Calculated properties

crystal	method	remark	result
film of Pb3Co on a-Al2O3	DFT (r2SCAN)	a learned potential made the glass	workfunction of the detached gate metal 3.876 eV; unrelaxed W_sep 0.266 J/m^2
film of largely disordered magnesium on a-ZrO2, with 4.5 O/nm² at the interface	DFT (r2SCAN)	a learned potential made the glass	workfunction of the detached gate metal 3.727 eV
film of crystalline MoAlC2 on a-HfSiO4, with 2 O/nm² at the interface	DFT (r2SCAN)	a learned potential made the glass	workfunction of the detached gate metal 4.758 eV; unrelaxed W_sep 1.744 J/m^2
Pt3Nb on amorphous HfO2	DFT (r2SCAN)	a learned potential made the glass	workfunction of the detached gate metal 4.628 eV; unrelaxed W_sep 2.164 J/m^2
film of crystalline Hf3ScC4 on a-HfSiO4, with 4.5 O/nm² at the interface	DFT (r2SCAN)	a learned potential made the glass	workfunction of the detached gate metal 4.272 eV
film of largely disordered AlHf on a-ZrO2	DFT (r2SCAN)	a learned potential made the glass	workfunction of the detached gate metal 3.761 eV; unrelaxed W_sep 3.699 J/m^2
film of largely disordered AlNi on a-ZrO2, with 7 O/nm² at the interface	DFT (r2SCAN)	a learned potential made the glass	workfunction of the detached gate metal 5.188 eV
film of crystalline Ir3Hf on a-Al2O3, with 2 O/nm² at the interface	DFT (r2SCAN)	a learned potential made the glass	workfunction of the detached gate metal 4.622 eV; unrelaxed W_sep 3.195 J/m^2
film of crystalline ReTa on a-ZrO2, with 4.5 O/nm² at the interface	DFT (r2SCAN)	a learned potential made the glass	workfunction of the detached gate metal 5.019 eV; unrelaxed W_sep 3.812 J/m^2